Computed values

| formula | space group | system | method | largest magnetic moment on any atom calculated with r2SCAN+U+V [μ_B] |
|---|---|---|---|---|
| orthorhombic FeOCl | Pmmn | element: Fe | r2SCAN+U+V (U and V by linear response) | 3.95 |
| monoclinic KOs2O5(OH) | C2 | element: Os | r2SCAN+U+V (U and V by linear response) | 1.23 |
| rhombohedral MoF3 | R-3c | element: Mo | r2SCAN+U+V (U and V by linear response) | 1.76 |
| triclinic V2F5 | P-1 | element: V | r2SCAN+U+V (U and V by linear response) | 2.24 |